{"formula": "AuSnTe", "sg": "P213", "xc": "r2SCAN+rVV10", "average Bader volume of Au [Å3]": 24.2, "average Bader volume of Sn [Å3]": 22.6, "average Bader volume of Te [Å3]": 30.6}
{"formula": "C30H28B2N2O4", "sg": "P-1", "xc": "r2SCAN+rVV10", "average Bader volume of C [Å3]": 10.4, "average Bader volume of H [Å3]": 6.5, "average Bader volume of B [Å3]": 1.5, "average Bader volume of O [Å3]": 14.2, "average Bader volume of N [Å3]": 11.2}
{"formula": "Mg2Nb2O7", "sg": "C2/m", "xc": "r2SCAN", "average Bader volume of Mg [Å3]": 5.1, "average Bader volume of Nb [Å3]": 10.3, "average Bader volume of O [Å3]": 16.8}
{"formula": "KYB12", "sg": "Fm-3m", "xc": "r2SCAN", "average Bader volume of K [Å3]": 15.5, "average Bader volume of Y [Å3]": 15.2, "average Bader volume of B [Å3]": 9.3}
{"formula": "V6O5F19", "sg": "P1", "xc": "r2SCAN+U+rVV10", "average Bader volume of V [Å3]": 6.4, "average Bader volume of O [Å3]": 13.7, "average Bader volume of F [Å3]": 13.8}
{"formula": "C14 Laves phase CsNa2", "xc": "r2SCAN", "average Bader volume of Cs [Å3]": 60.0, "average Bader volume of Na [Å3]": 57.8}
{"formula": "C10H10N8", "sg": "P21/c", "xc": "r2SCAN+rVV10", "average Bader volume of C [Å3]": 8.6, "average Bader volume of H [Å3]": 4.7, "average Bader volume of N [Å3]": 14.8}
{"formula": "TlSn2Br6", "sg": "C2/m", "xc": "r2SCAN+rVV10", "average Bader volume of Tl [Å3]": 32.0, "average Bader volume of Sn [Å3]": 23.8, "average Bader volume of Br [Å3]": 38.7}
{"formula": "Ag2RuBr4F2", "sg": "C2/m", "xc": "r2SCAN+rVV10", "average Bader volume of Ag [Å3]": 21.2, "average Bader volume of Ru [Å3]": 12.4, "average Bader volume of Br [Å3]": 28.3, "average Bader volume of F [Å3]": 13.5}
{"formula": "Sr3Pt4Al4", "sg": "I-43m", "xc": "r2SCAN", "average Bader volume of Sr [Å3]": 19.5, "average Bader volume of Pt [Å3]": 38.0, "average Bader volume of Al [Å3]": 7.9}
{"formula": "LaVGe", "sg": "P4/nmm", "xc": "r2SCAN", "average Bader volume of La [Å3]": 26.4, "average Bader volume of V [Å3]": 14.2, "average Bader volume of Ge [Å3]": 27.1}
{"formula": "C4S6", "sg": "P21/c", "xc": "r2SCAN+rVV10", "average Bader volume of C [Å3]": 10.7, "average Bader volume of S [Å3]": 24.5}
{"formula": "Ca2MgZn2", "sg": "Cmmm", "xc": "r2SCAN", "average Bader volume of Ca [Å3]": 16.3, "average Bader volume of Mg [Å3]": 30.8, "average Bader volume of Zn [Å3]": 32.0}
{"formula": "AgNiF2", "sg": "R-3m", "xc": "r2SCAN+U+rVV10", "average Bader volume of Ag [Å3]": 26.3, "average Bader volume of Ni [Å3]": 8.5, "average Bader volume of F [Å3]": 12.7}
{"formula": "LaMgGeF", "sg": "P4/nmm", "xc": "r2SCAN", "average Bader volume of La [Å3]": 21.4, "average Bader volume of Mg [Å3]": 6.7, "average Bader volume of Ge [Å3]": 39.2, "average Bader volume of F [Å3]": 13.2}
{"formula": "NiInGe", "sg": "F-43m", "xc": "r2SCAN", "average Bader volume of Ni [Å3]": 14.2, "average Bader volume of In [Å3]": 18.3, "average Bader volume of Ge [Å3]": 19.6}